Pt(111) with 8.4 F per nm² on its terrace, etch step *PtF3 + *F → PtF4(g) (the Pt is an adatom, and takes F from the terrace), 1.07 nm² cell by r²SCAN+rVV10 -> Pt-F separation at the saddle point (bond formed in the reaction) 2.44 Å, lower bound on the barrier's imaginary frequency along the reaction coordinate at the transition state 116 cm⁻¹